DFT results

Compound & Space group & System & Theory & Remark & Result \\
\hline
4H-carborundum & - & substitutional O on the C site, 4H polytype, hexagonal (h) C site, charge +1, 1 unpaired electron, no free-carrier scattering, averaged over directions & PBEsol (partly with r2SCAN force constants) + T-matrix and Boltzmann transport & the same calculation in r2SCAN missed its lab check on dopants that give free carriers; the defect's scattering is probably a little low; leaves out scattering by the defect's spin or reorientation; from a small supercell, whose images affect the defect strongly & lattice thermal conductivity at 300 K (1e17 defects/cm³) 424 W/(m K); lattice thermal conductivity at 300 K (1e18 defects/cm³) 410 W/(m K); lattice thermal conductivity at 300 K (1e19 defects/cm³) 333 W/(m K); lattice thermal conductivity at 300 K (1e20 defects/cm³) 180 W/(m K) \\
C & Fd-3m & Al on C's site, charge -1, no free-carrier scattering, 1e20 defects/cm³ & PBEsol (partly with r2SCAN force constants) + T-matrix and Boltzmann transport & the same calculation in r2SCAN missed its lab check on dopants that give free carriers & lattice thermal conductivity at 300 K (free paths limited by boundaries to 20 nm) 63.2 W/(m K); lattice thermal conductivity at 300 K (free paths limited by boundaries to 100 nm) 169 W/(m K); lattice thermal conductivity at 300 K (free paths limited by boundaries to 1000 nm) 364 W/(m K) \\
periclase (magnesia) & - & substitutional Ni on the Mg site, charge +2, no free-carrier scattering, 1e20 defects/cm³ & PBEsol (partly with r2SCAN force constants) + T-matrix and Boltzmann transport & the same calculation in r2SCAN missed its lab check on dopants that give free carriers & lattice thermal conductivity at 300 K (with only the defect's mass change) 46.8 W/(m K) \\
diamond cubic elemental silicon & - & Zn interstitial, charge +1, 1 unpaired electron, no free-carrier scattering & HSE06 (partly with r2SCAN force constants) + T-matrix and Boltzmann transport & the same calculation in r2SCAN missed its lab check on dopants that give free carriers; leaves out scattering by the defect's spin or reorientation & lattice thermal conductivity at 300 K (1e17 defects/cm³) 173 W/(m K); lattice thermal conductivity at 300 K (1e18 defects/cm³) 167 W/(m K); lattice thermal conductivity at 300 K (1e19 defects/cm³) 141 W/(m K); lattice thermal conductivity at 300 K (1e20 defects/cm³) 81.1 W/(m K); lattice thermal conductivity at 300 K (1e21 defects/cm³) 30.8 W/(m K) \\